| crystal | space group | system | experimental value | theory | remark | result |
|---|---|---|---|---|---|---|
| ordered Ga₀.₅Al₀.₅Bi | P3m1, No. 156 | keeping the GaAlSb₂ lattice | - | r2SCAN meta-GGA | - | average nearest-neighbor distance 2.663 Å; average Bi-site bond length (4 nearest neighbors) 2.666 Å |
| Hf₃NbC₄ | Pm3̄m, No. 221 | - | - | MACE-MPA-0 (machine-learned potential) | - | formation energy per atom -0.92 eV atom⁻¹ |
| Cd6Se5Te | Cm | +1.6% biaxial strain in the (100) plane, other dimensions held | - | DFT-LDA | doubtful: the gap is so narrow that the bands may be inverted | electron effective mass m* 0.04 m_0 |
| La₃Y₃TaNbO₁₄ | P1, No. 1 | (001) biaxial strain, ε = -1.6% | - | SCAN | - | hole effective mass mh* harmonically averaged over directions 1.831 m_0 |
| In2Te5 | I4/m | - | - | GGA-PBEsol | - | lowest zone-centre optic mode frequency (negative when imaginary) 39.26 cm-1 |
| rutile iron(II) fluoride | - | +1% axial strain along [001] at fixed cross-section | - | GGA-PBE | - | average nearest-neighbor distance 1.998 Å; minimum first-shell distance around Fe 1.998 Å; distance from iron to the furthest atom in its first coordination sphere 2.160 Å |
| W₂CoPt | Pmm2, No. 25 | - | - | EAM (force field) | - | cell volume per atom 15.4 Å³ per atom |
| Sr₂BN₂I | R3̄m, No. 166 | - | Sr2BN2I (monoclinic): density = 3.936 g/cm³ (calculated from X-ray cell) | GGA-PBEsol | - | theoretical density 4.144 g cm⁻³; average nearest-neighbor distance 2.086 Å; cell parameter a 4.136 Å; unit-cell edge length c 27.67 Å; average I-site bond length (6 nearest neighbors) 3.441 Å |
| Al₃P₂As | P3m1, No. 156 | - | - | SevenNet-l3i5 (machine-learned potential) | - | lowest zone-centre optic mode frequency (negative when imaginary) 79.19 cm-1 |
| α-LiAlO2 | R-3m | -1% biaxial strain in the (0001) plane | - | PBE+D3(BJ) | without LO-TO splitting | highest Γ-point phonon frequency 732 cm-1 |
| MoSSe | - | 2D slab | - | GGA-PBE | - | cell parameter a 3.252 Å; average nearest-neighbor distance 2.459 Å; separation of the outermost nuclei along the surface normal 3.233 Å |
| Ag₂CoF₄ | Pbam, No. 55 | - | - | PBE+U | - | cell volume per atom 14.4 Å³ per atom |
| Ba₂BiTaO₆ | P4/mmm, No. 123 | - | - | PW91 | doubtful: it includes the strain energy of another functional's geometry | formation energy per atom -2.46 eV atom⁻¹ |
| GaB7N4P4 | Pmm2 | at 3 GPa | - | GFN1-xTB (tight binding) | - | cell volume per atom 11.6 Å³ per atom |
| CaPbHf2O6 | P4/mmm | - | - | GGA-PBE | doubtful: it includes the strain energy of another functional's geometry | formation energy per atom -2.95 eV atom⁻¹ |
| Fe₂Mn₃ | I4/mmm, No. 139 | - | - | PET-OMat-S (machine-learned potential) | not the ground state | G_Hill 70.93 GPa; Hill-averaged Young's modulus 188.4 GPa; elastic stiffness coefficient c11 231.2 GPa; elastic stiffness coefficient c12 159.8 GPa; elastic stiffness coefficient c13 160.8 GPa; elastic stiffness coefficient c33 219.3 GPa |